Calculations on Li$_2$AgAl$_2$ [R$\bar{3}$m] with r2SCAN yield a wavelength of the dip in R(λ) of 420 nm and a reflectance R(λ$_{dip}$) of 53 %. Calculations on Ca3PtAl3Sn2 [P-62m] with r2SCAN yield a wavelength of the dip in R(λ) of 390 nm and a reflectance R(λ$_{dip}$) of 46 %. Calculations on VIrSi [P$\bar{6}$m2] with r2SCAN yield a wavelength of the dip in R(λ) of 570 nm and a reflectance R(λ$_{dip}$) of 49 %. Calculations on CuAu$_3$Zn$_4$ [R$\bar{3}$m] with r2SCAN yield a wavelength of the dip in R(λ) of 520 nm and a reflectance R(λ$_{dip}$) of 58 %. With r2SCAN, we obtain for CaYAg$_4$ [Cmmm] a wavelength of the dip in R(λ) of 630 nm and a reflectance R(λ$_{dip}$) of 45 %. With r2SCAN+rVV10, we obtain for SnTeSe$_4$ [P2/m] a wavelength of the dip in R(λ) of 710 nm and a reflectance R(λ$_{dip}$) of 39 %. With r2SCAN, we obtain for MgRhAs [P4/nmm] a wavelength of the dip in R(λ) of 530 nm and a reflectance R(λ$_{dip}$) of 31 %. With r2SCAN, we obtain for La$_2$Pt$_4$GaSn$_3$ [P$\bar{4}$m2] a wavelength of the dip in R(λ) of 400 nm and a reflectance R(λ$_{dip}$) of 32 %.